Computed values

Calculations on defective monoclinic Hf0.5Zr0.5O2 (P21/c) containing non-charge-compensated O vacancies, 1.56% of O sites (in-plane cell vectors of the polar phase's (001) plane scaled by -2% biaxial strain, own orientation of lowest energy, one special quasi-random Hf16Zr16O63 cell) with r²SCAN+rVV10 (remark: not checked against measurements) yield a direction-averaged clamped-strain static permittivity of 17.7, a static relative permittivity perpendicular to the film plane, strain held fixed, long axis along the normal and twofold axis lying in the plane of 15.1, an ε∞ (mean) of 4.94, a smallest principal component of the clamped static dielectric tensor of 14.7, an intermediate principal static dielectric constant at constant strain of 18.6 and a largest principal static dielectric constant at fixed strain of 19.8.
Calculations on an F atom (bonded to Si; F-Si 1.60 Å; one of 3 alike) of intact adsorbed SiF4 on amorphous Si3N4 with NH2 and NH surface densities of 4.3 and 4.3 nm⁻², respectively (θ = 0.86 nm⁻²) with PBEsol ΔSCF on r²SCAN+rVV10 geometries (remark: not checked against measurements; one small patch, and a learned potential made the glass; the surface is metastable, as it has a lower form; at best metastable, as a reacted form is lower) yield a F 1s core-level shift (CLS) from the line of F bound to Si in gas-phase SiF4 of -4.10 eV.
Calculations on the aqueous conversion of [NbO(OH)2(H2O)3]⁺ (distorted octahedral, singlet) to [NbO(OH)2(H2O)2]⁺ (trigonal bipyramidal, singlet) (liquid water as the balancing species) with r²SCAN-D4/SMD//B3LYP-D4 with no outer waters (remark: not checked against measurements) yield a standard ΔG at 25 °C of 21.5 kJ mol⁻¹.
Calculations on a H interstitial complexed with substitutional Pt in diamond cubic silicon (charge 0, spin 1/2, about Cs symmetry, nucleus: Si with 4 Si at 2.33 to 2.36 Å, 3.91 Å from the atom with the most spin, mean of 2 alike) with DD-PBE0 on HSE06 geometries (remark: the isotropic part lacks core polarization) yield a ²⁹Si Fermi contact term of -12.5 MHz and an anisotropic HF interaction constant b for ²⁹Si (defined by A∥ = a + 2b) of -3.88 MHz.
Calculations on an In atom (neighbours O at 2.04, 2.06, 2.13, 2.18 and 2.31 Å; nearest metal Ga at 2.92 Å; 4.5 Å from the defect) at an O vacancy (charge +1; the missing O was bonded to 1 In and 3 Zn; nearest metals In at 2.1 Å, Zn at 2.1 Å, Zn at 2.4 Å, Zn at 3.0 Å and Zn at 3.1 Å) in low-density amorphous InGaZnO4 (4.75 g/cm³) with LAK on r²SCAN geometries (remark: not checked against measurements; a learned potential made the glass; it may ionize in a larger cell; the isotropic part lacks core polarization; this form is never the stable one in HSE06) yield an a_iso(¹¹⁵In) of 217 MHz, a principal ¹¹⁵In hyperfine coupling constant of least magnitude of 214 MHz, an intermediate-magnitude principal value of the ¹¹⁵In hyperfine tensor of 214 MHz and a ¹¹⁵In A-tensor principal value (largest by absolute value) of 224 MHz.
With DFT-HSE06, we obtain for a vacancy on the Ti sublattice in anatase titanium dioxide (charge -1, spin 1/2, about Cs symmetry, nucleus: Ti with 6 O at 1.85 to 2.04 Å, 2.04 Å from the atom with the most spin) (remark: this charge is never the stable one; the state is in doubt) a principal value of A(⁴⁷Ti) with the smallest magnitude of 2.41 MHz, a ⁴⁷Ti principal hyperfine coupling constant (intermediate in magnitude) of 2.50 MHz, a largest-magnitude principal value of the ⁴⁷Ti hyperfine tensor of 3.76 MHz and an a_iso^core(⁴⁷Ti) of -1.00 MHz.
Calculations on dissociative electron capture by gaseous IrF(NH2) to give Ir(NH2) + F⁻ with PBE0-D3(BJ)//ωB97X-D3(BJ) (remark: not checked against measurements; a ground state's spin is unsure) yield a thermodynamic threshold energy at 0 K of 1.42 eV.
Calculations on substitutional C on one Si site 1.9 Å below the Si-terminated TaSi2(10-12) surface (relaxed C position: off-site) with RPBE on rescaled rev-vdW-DF2 geometries (remark: the same calculation in rev-vdW-DF2 missed its lab check on pure metals) yield a substitutional incorporation energy (C supplied by gaseous CH4 minus 2 H2, displaced Si going to crystalline Si) of 3.48 eV and an energy change on moving the impurity to this site from an equivalent site 4.2 Å below the surface of -1.09 eV.